Computed values

Within PBEsol, Si substituting for Co at the asymmetric 61.9° grain boundary (1 -5 5)/(-7 -1 1) (Σ17) in fluorite CoSi2 (antisite coverage 7.93 atoms/nm², most stable arrangement identified) (remark: not checked against measurements; a lower structure may exist; may depend on the cell's size) is found to have a ⟨E_seg⟩ per antisite atom (bulk CoSi₂ substitutional reference, negative if bound) of -0.17 eV.
Within PBEsol, S substituting for Co at the coincidence interface of Si-terminated CoSi2(111) with β-Si3N4(0001) (1 solute per 0.49 nm², 4:1 surface unit cell match, twist angle 0°, Si₃N₄ strain -1.2% and -1.2%) (remark: not checked against measurements; an idealized interface, with no sites tried inside the Si3N4) is found to have a segregation energy at the most stable site, relative to a substitutional site in bulk CoSi₂ (negative = favorable segregation) of -0.71 eV.
Within RPBE, Cu substituting for Co at the coincidence interface of Si-terminated CoSi2(111) with Ta-terminated WC-type TaN(0001) (1 solute per 0.86 nm², 7:12 surface unit cell match, twist angle 10.9°, TaN strain -2.2% and -2.2%) (remark: not checked against measurements; an idealized interface, with no sites tried inside the TaN) is found to have a segregation energy at the most stable site, relative to a substitutional site in bulk CoSi₂ (negative = favorable segregation) of -0.01 eV.